HfZrO4 [Pc], Al on Hf's site next to Ta on Hf's site, polar orthorhombic phase, Hf and Zr in alternate (001) planes, charge -1, spin 1/2, about C1 symmetry, nucleus: O with 1 Al at 2.05 Å, 2 Zr at 2.15 to 2.31 Å and 1 Ta at 2.26 Å, 2.26 Å from the atom with the most spin; DD-PBE0 on HSE06 geometries; isotropic ¹⁷O hyperfine coupling a: -0.33 MHz; axial ¹⁷O hyperfine coupling b (A∥ = a + 2b): -4.14 MHz; quadrupole coupling eQVzz/h of ¹⁷O: -1.30 MHz; net spin on the atom (in its Voronoi cell): 0.037 electrons
a-In-Zn-O (cation ratio In:Zn = 5:1), O atom (bonded to 3 In and 1 Zn; 3.14 Å from the defect) at an O vacancy (charge 0; the missing O was bonded to 3 In; nearest metals In at 1.7 Å, In at 1.8 Å, In at 2.1 Å, In at 3.5 Å and In at 3.8 Å); HSE06 on r2SCAN geometries (remark: such values missed their lab check; a learned potential made the glass; it may ionize in a larger cell); quadrupole coupling C_Q of ¹⁷O: 1.43 MHz
bare RuAl(110) surface, surface Al atom (bonded to 6 Ru and 4 Al, and to 2 C and Co of the adsorbate; 0.2 Å below the adsorbate-free surface's top heavy atom) beside intact adsorbed dicobalt hexacarbonyl tert-butylacetylene, coverage 1.00 × 10¹⁴ cm⁻²; r2SCAN ΔSCF on r2SCAN+rVV10 geometries (remark: its lab check passed, but had no case like this; partly dissociated, with a bond stretched by over 18%; its calibration, in a metal, may not carry over; at best metastable, as a reacted form is lower); core-level Al 2p3/2 binding energy (from the Fermi level, calibrated to one measured line): 72.25 eV
a-Ga-Zn-O (cation ratio Ga:Zn = 2:1), O atom (bonded to 2 Ga and 1 Zn; 3.17 Å from the defect) at an O vacancy (charge +2; the missing O was bonded to 3 Ga; nearest metals Ga at 1.7 Å, Ga at 1.9 Å, Ga at 2.5 Å, Ga at 3.3 Å and Zn at 3.3 Å); r2SCAN meta-GGA (remark: not checked against measurements; a learned potential made the glass; includes a lasting rearrangement of the glass; without the cell's charged background, about 0.2 eV higher per unit of positive charge; with the core hole its sign may differ); initial-state O 1s binding-energy shift (relative to its element's mean in the defect-free film): 0.34 eV; initial-state O 1s binding-energy shift (relative to the same atom without the defect): 0.32 eV
shorted MIM capacitor with a wurtzite AlN(0001) dielectric and Pt(111) electrodes, 8 cation planes thick, fcc Pt strained to fit the film, abrupt single-domain model, with 1/3 N removed for each outermost cation at its top interface, polarized away from the top interface; r2SCAN+rVV10 (remark: not checked against measurements); mean out-of-plane polar cation-anion offset in the bulk: 0.59 Å
initially bare monoclinic HfO2(-111), then modified (O replaced by 2 Br: 0.8 per nm²), recoil ejection of HfBr2 from the surface, kick along the outward normal to the group HfBr2 as a whole with ligands that it shared with its neighbours, which has 5 Hf-O and 3 Br-Hf bonds to the surface and whose Hf lies 1.98 Å below the highest atom, 1.31 nm² cell at 0 K, one trajectory after a recoil of 18.18 eV, the departing fragment being the kicked atoms with any ligands that hung on them, less any that have broken away; r2SCAN molecular dynamics; rise of the departing fragment (at 16.56 fs): 0.52 Å; rise of the departing fragment (at 34.43 fs): 1.03 Å; rise of the departing fragment (at 55.43 fs): 1.56 Å; rise of the departing fragment (at 76.43 fs): 2.03 Å; rise of the departing fragment (at 103.42 fs): 2.55 Å; rise of the departing fragment (at 133.42 fs): 3.03 Å
cubic ordered Mg₀.₁₂₅Zn₀.₈₇₅Se [F4̄3m], Ir at the Mg position, atomically ordered alloy; r2SCAN with HSE06 band edges (remark: spin-orbit coupling matters here, and is left out; less sure for a partly filled d or f shell; the host's gap may be too narrow); transition level above valence band (+2/+1): 0.40 eV; transition level below conduction band (+2/+1): 2.10 eV; transition level above valence band (+1/0): 0.92 eV; transition level below conduction band (+1/0): 1.57 eV; transition level above valence band (0/-1): 2.32 eV; transition level below conduction band (0/-1): 0.18 eV
a-In-Ga-O (cation ratio In:Ga = 1:5), In atom (bonded to 5 O at 2.04 to 2.19 Å), quenched structure 5, no defects; LAK on r2SCAN geometries (remark: such values missed their lab check, which had only other elements; a learned potential made the glass); quadrupole coupling C_Q of ¹¹⁵In: -169 MHz
reaction Ir(hfac)(CO)2(g) + 3/4 AlH3(N(CH3)3)(g) → Ir(s) + 3/4 AlH2(hfac)(g) + 1/2 CF3CHO(g) + 3/4 N(CH3)3(g) + 1/8 C2H4(g) + 2 CO(g), hfac: hexafluoroacetylacetonate; ωB97M-V with measured sublimation enthalpies (remark: this method missed its lab check); reaction enthalpy at 298 K: -0.11 eV
the reaction 2 Ni(EtCp)2(g) + SiH3Cl(g) → Ni2Si(s) + 4 cyclo[C(CHCH3)CHCHCHCH](g) + 3 H2(g) + HCl(g); rev-vdW-DF2 (remark: this method missed its lab check, putting depositions too far uphill); electronic reaction energy: 1.80 eV; reaction free energy with each gas at 1 bar (200 °C): -2.14 eV; reaction free energy with each gas at 1 bar (300 °C): -2.82 eV; reaction free energy with each gas at 1 bar (400 °C): -3.52 eV
hexagonal La₂O₃, La-vacancy-assisted migration of La-site Sc, path: the lowest for long-range travel within one plane, charge -3; r2SCAN meta-GGA (remark: a rival form or path lies close; not checked against measurements); migration barrier at a hydrostatic volume change of -1.5%: 1.822 eV; migration barrier at a hydrostatic volume change of +1.5%: 1.692 eV; migration barrier at -2% biaxial strain in the (001) plane: 1.945 eV; migration barrier at +2% biaxial strain in the (001) plane: 1.524 eV; migration barrier at -1% strain under uniaxial stress along [100] in the most favourable orientation: 1.590 eV; migration barrier at +1% strain under uniaxial stress along [100] in the most favourable orientation: 1.642 eV
amorphous In-Ga-Zn-O (In:Ga:Zn = 1:2:1), Zn atom (bonded to 4 O; to 5 O without the defect; 2.64 Å from the defect) at an O vacancy (charge +2; the missing O was bonded to 2 In, 1 Ga and 1 Zn; nearest metals Ga at 2.1 Å, In at 2.3 Å, Zn at 2.6 Å, In at 3.1 Å and Zn at 3.3 Å); r2SCAN meta-GGA (remark: not checked against measurements; a learned potential made the glass; without the cell's charged background, about 0.2 eV higher per unit of positive charge; with the core hole its sign may differ); initial-state Zn 1s binding-energy shift (relative to its element's mean in the defect-free film): 0.16 eV; initial-state Zn 1s binding-energy shift (relative to the same atom without the defect): 0.15 eV
a-In-Zn-O (cation ratio In:Zn = 1:1), O atom (neighbours Zn at 1.92 Å (which has 4 O), Zn at 2.01 Å (4 O), In at 2.22 Å (5 O), In at 2.27 Å (6 O)), defect-free, melt-quenched sample 7, broadened by 1 eV, energy scale aligned to the experimental peak of ZnO; LAK with a full core hole on r2SCAN geometries (remark: not checked against measurements; a learned potential made the glass); peak cross-section of the O K-edge absorption (1st of 3 peaks): 0.83 Mb; peak cross-section of the O K-edge absorption (2nd of 3 peaks): 0.96 Mb; peak cross-section of the O K-edge absorption (3rd of 3 peaks): 0.52 Mb
amorphous Y2Si2O7, one He atom, at one cell's lowest site, centred 2.57 Å from the nearest atom of the undisturbed glass, closest contact He to O 2.59 Å; r2SCAN+rVV10 (remark: not checked against measurements; a learned potential made the glass); solution energy (from the free gas, negative if bound): 0.05 eV; zero-point correction to the solution energy: 0.04 eV
gaseous Mo(MeCp)(CO), name: carbonyl(methylcyclopentadienyl)molybdenum; B2GP-PLYP-D3(BJ)//ωB97X-D3(BJ) (remark: this method's mean absolute error is over its lab check's limit; a ground state's spin is unsure; spin-contaminated; an electronic state is unsure); adiabatic electron affinity: 0.65 eV
β-Ga₂O₃ [C2/m], pair made of Fe at the Ga position and Li at the Ga position, charge +1, spin 3, on the Ga site with 4 O at a mean 1.84 Å and the Ga site with 6 O at a mean 2.00 Å, about C1 symmetry, nucleus: Ga with 4 O at 1.82 to 1.90 Å, 5.42 Å from the atom with the most spin; r2SCAN on HSE06 geometries (remark: the sign means little, as η is near 1); quadrupole coupling eQVzz/h of ⁶⁹Ga: 21.5 MHz